Simulation summary

When the a-SiO2–MgZr interface is calculated with r2SCAN with HSE06 band edges (remark: a learned potential made the glass; doubtful), the hole barrier height is 6.012 eV.

We ran r2SCAN with HSE06 band edges on the a-ZrO2–crystalline MoW interface, with 2 interfacial O atoms per nm² (remark: a learned potential made the glass; doubtful) and found that its hole barrier height is 3.785 eV.

When monolayer BiOBr on Nb(110) is calculated with r2SCAN+rVV10 with HSE06 band edges (remark: this method failed a lab check: a barrier's change between two contacts, against spectra), the hole barrier height is 3.763 eV.

When Mg3Ir on amorphous ZrO2 is calculated with r2SCAN with HSE06 band edges (remark: a learned potential made the glass; doubtful), the hole barrier height is 4.352 eV.

We ran r2SCAN+rVV10 with HSE06 band edges on MoC(10-10) on Ge4As2Te7(0001) (remark: this method failed a lab check: a barrier's change between two metals on one substrate) and found that its hole barrier height is -0.01 eV.

When the a-HfO2–largely disordered BaHf interface, with 7 interfacial O atoms per nm² is calculated with r2SCAN with HSE06 band edges (remark: a learned potential made the glass; doubtful), the hole barrier height is 4.543 eV.

When Cr3Ta on amorphous SiO2 is calculated with r2SCAN with HSE06 band edges (remark: a learned potential made the glass; doubtful), the hole barrier height is 5.278 eV.

We ran r2SCAN with HSE06 band edges on the a-Al2O3–crystalline TaTiC2 interface, with 4.5 interfacial O atoms per nm² (remark: a learned potential made the glass; doubtful) and found that its hole barrier height is 4.214 eV.

When Hf2S(10-10) on BiPO4(0001) is calculated with r2SCAN+rVV10 with HSE06 band edges (remark: this method failed a lab check: a barrier's change between two metals on one substrate), the hole barrier height is 3.82 eV.

When the GaN–a-La0.7Ga0.3O1.5 interface is calculated with r2SCAN with hybrid band edges (remark: a learned potential made the glass), the valence band offset E_v(GaN) − E_v(La0.7Ga0.3O1.5) is 0.615 eV.

We ran r2SCAN with hybrid band edges on the 4H-SiC–a-Hf0.6Zr0.4O2 interface (remark: a learned potential made the glass) and found that its valence band offset E_v(4H-SiC) − E_v(Hf0.6Zr0.4O2) is 2.081 eV.

When crystalline NbYC2 on amorphous ZrO2 with 2 O/nm² between them is calculated with r2SCAN with HSE06 band edges (remark: a learned potential made the glass; doubtful), the hole barrier height is 4.409 eV.

When Hf3Ti on amorphous SiO2 is calculated with r2SCAN with HSE06 band edges (remark: a learned potential made the glass; doubtful), the hole barrier height is 5.609 eV.

When LaZr on amorphous SiO2 is calculated with r2SCAN with HSE06 band edges (remark: a learned potential made the glass; doubtful), the hole barrier height is 6.038 eV.

When amorphous Al0.9B0.1O1.5 on 4H-SiC is calculated with r2SCAN with hybrid band edges (remark: a learned potential made the glass), the valence band offset E_v(4H-SiC) − E_v(Al0.9B0.1O1.5) is 3.036 eV.

When the GaN–a-Ta2Ti2O9 interface is calculated with r2SCAN with hybrid band edges (remark: a learned potential made the glass), the valence band offset E_v(GaN) − E_v(Ta2Ti2O9) is 1.061 eV.

We ran r2SCAN with HSE06 band edges on the a-Al2O3–largely disordered RuSr interface (remark: a learned potential made the glass; doubtful) and found that its hole barrier height is 5.06 eV.

When the 4H-SiC–a-Ti0.9Ta0.1O2.05 interface is calculated with r2SCAN with hybrid band edges (remark: a learned potential made the glass), the valence band offset E_v(4H-SiC) − E_v(Ti0.9Ta0.1O2.05) is 1.804 eV.

We ran r2SCAN with HSE06 band edges on the a-HfO2–largely disordered AlIr interface, with 4.5 interfacial O atoms per nm² (remark: a learned potential made the glass; doubtful) and found that its hole barrier height is 3.53 eV.

We ran r2SCAN with hybrid band edges on amorphous Al0.9Ti0.1O1.13N0.28 on GaN (remark: a learned potential made the glass) and found that its valence band offset E_v(GaN) − E_v(Al0.9Ti0.1O1.13N0.28) is 0.544 eV.

When Cr3Nb on amorphous SiO2 is calculated with r2SCAN with HSE06 band edges (remark: a learned potential made the glass; doubtful), the hole barrier height is 5.282 eV.

We ran r2SCAN with hybrid band edges on the 4H-SiC–a-Sc0.7Hf0.3ON0.43 interface (remark: a learned potential made the glass) and found that its valence band offset E_v(4H-SiC) − E_v(Sc0.7Hf0.3ON0.43) is 0.972 eV.

When the a-HfO2–Cd3Si interface is calculated with r2SCAN with HSE06 band edges (remark: a learned potential made the glass; doubtful), the hole barrier height is 4.003 eV.

We ran r2SCAN+rVV10 with HSE06 band edges on a Ti3C2Cl2 contact to 1L BiOI (remark: this method failed a lab check: a barrier's change between two contacts, against spectra) and found that its hole barrier height is 2.153 eV.

We ran r2SCAN with HSE06 band edges on the a-HfSiO4–crystalline HfScN2 interface, with 4.5 interfacial O atoms per nm² (remark: a learned potential made the glass; doubtful) and found that its hole barrier height is 4.072 eV.

When the GaN–a-Al0.7Ta0.3O1.8 interface is calculated with r2SCAN with hybrid band edges (remark: a learned potential made the glass), the valence band offset E_v(GaN) − E_v(Al0.7Ta0.3O1.8) is 1.295 eV.

When the a-ZrO2–Mo3Sc interface is calculated with r2SCAN with HSE06 band edges (remark: a learned potential made the glass; doubtful), the hole barrier height is 4.207 eV.

We ran r2SCAN with HSE06 band edges on the a-SiO2–SbZr interface (remark: a learned potential made the glass; doubtful) and found that its hole barrier height is 5.087 eV.

We ran r2SCAN with hybrid band edges on the GaN–a-Ti0.9B0.1O1.42N0.35 interface (remark: a learned potential made the glass) and found that its valence band offset E_v(GaN) − E_v(Ti0.9B0.1O1.42N0.35) is 0.056 eV.

We ran r2SCAN with HSE06 band edges on the a-HfO2–LaSr interface (remark: a learned potential made the glass; doubtful) and found that its hole barrier height is 4.64 eV.

We ran r2SCAN with hybrid band edges on the 4H-SiC–a-Y0.6La0.4O1.5 interface (remark: a learned potential made the glass) and found that its valence band offset E_v(4H-SiC) − E_v(Y0.6La0.4O1.5) is 2.269 eV.

We ran r2SCAN with HSE06 band edges on the a-HfO2–AlSn interface (remark: a learned potential made the glass; doubtful) and found that its hole barrier height is 4.287 eV.